Calculated properties

RbPuTe4 (space group P4/nbm) / HSE06 hybrid DFT / theoretical energy band gap: 1.2 eV